Crystal  Method  Remark  Energy change of the surface reaction, each species adsorbed on its own [eV]
reaction Ru(C2H5)Cp(CO)2* + O* → Ru(C2H5)(CO)2* + cyclo[CH(O)CHCHCHCH]* on Ru(0001)  r2SCAN+rVV10//rev-vdW-DF2  this method puts whole depositions too far uphill  0.29